DFT results

When EuO(OH) (space group R-3m) is calculated with PBE, the largest atomic moment is 5.98 μB, the magnetisation is 1.25 T, the size of the spin polarisation at Fermi level is 100 % and the lead of parallel spins over the best other order is 0.0 meV per magnetic atom. When rhombohedral MnHgO₃ is calculated with r2SCAN, the net moment is 0.00 μB/atom. We ran HSE06 on trigonal MnLi₂O₂ (space group #164) and found that its largest atomic moment is 4.27 μB, its magnetisation is 0.00 T and its lead of parallel spins over the best other order is -28 meV per magnetic atom. When tetragonal Ti₂NiN₂ (space group #139) is calculated with r2SCAN, the calculated band gap is 0.00 eV.